DFT results

Formula & Symmetry & Method & Maximum atom-resolved spin moment [Bohr magnetons] & experimental value \\
\hline
monoclinic iron niobium oxide FeNb2O6 & C2/m & LDA+U & 3.692 & FeNb2O6 (Pbcn): ordered moment = 3.87 μB (for Fe, 4.2 K) \\